Simulation summary

Formula & Method & Result \\
\hline
Fm-3m PbS(100) on R-3 CrCl3(0001) & r2SCAN+rVV10 with HSE06 band edges & valence band lineup (PbS measured from CrCl3) 3.44 eV; conduction band lineup (PbS measured from CrCl3) -0.0283 eV \\
interface between Pt(001) and BaO(110) & r2SCAN+rVV10 with HSE06 band edges & Schottky barrier Φn 1.25 eV \\